{"compound": "Y4AgBiS8", "space_group": "R3m", "method": "r²SCAN and r²SCAN+rVV10", "n (E ⊥ c)": 2.426, "refractive index nc (E ∥ c)": 2.485}
{"compound": "AuBrF6", "space_group": "P21", "method": "r²SCAN and r²SCAN+rVV10", "RI for light linearly polarised in the direction θ = 58° (from z), φ = 180° (from x)": 1.494, "RI for light linearly polarised in the direction θ = 32° (from z), φ = 0° (from x)": 1.681, "index of refraction for b-polarized light": 1.851}